Simulation summary

Task: estimate the RPBE result for the MgMnAu5Zn3 (0001) surface (P63mc).
Answer: H adsorption energy (RPBE) 0.37 eV, ΔE_CO* (RPBE) -0.15 eV and relative adsorption energy E_ad(H) − E_ad(CO) at the RPBE level 0.52 eV

Q: What does DD-r²SCANH with spin-orbit coupling give for TlScSe2 (R-3m)?
A: The calculated energy band gap is 1.03 eV.

Q: What does DFT (r2SCAN) give for Gd2MgNi2 (P4/mbm)?
A: The density is 7.40 g cm⁻³ and the DOS at E_F is 0.72 per eV per atom.

Task: estimate the PET-MAD corrected by r²SCAN, by classical dynamics result for NaZnZr2F11 (C2/m) (remark: an upper limit).
Answer: log10 tracer self-diffusion coefficient of fluorine at 800 K with no defects introduced (DFT-corrected force-field MD, value or upper bound) -8.52 cm²/s and log₁₀ of the 800 K F ionic conductivity σ (defect-free lattice, may be an upper limit) -3.36 log₁₀ of S/cm

Task: estimate the DFT (r2SCAN) result for NaInO2 (R-3m).
Answer: density 5.72 g cm⁻³, decomposition energy ΔE_d (compound minus competing phases) -173 meV atom⁻¹ and cohesive energy 4.16 eV per atom

Q: What does DFT-PBE give for the BaNiS2 (001) surface (P4/nmm) (spin-paired calculation)?
A: The surface formation energy is 0.23 J m⁻².

Task: estimate the HISS result for anti-K2NiF4-type K4OBr2.
Answer: calculated bandgap energy E_g from HISS 2.81 eV and offset of the lowest direct gap above the band gap calculated with HISS 0.00 eV

Q: What does DFT (r2SCAN) give for brownmillerite Sr2ScGaO5?
A: The magnetic moment per atom is 0.00 Bohr magnetons per atom.